DFT results

formula, symmetry, functional, D(E) averaged from about 0.2 eV below to about 0.2 eV above EF [states/eV per atom], Hill-averaged shear modulus GH [GPa], polycrystalline Young's modulus (Hill) [GPa], C11 [GPa], C12 [GPa], C13 [GPa]
Cd4SnS4Se, R3m, GGA-PBEsol, 0.115, 31.68, 83.48, 116.4, 55.46, 57.33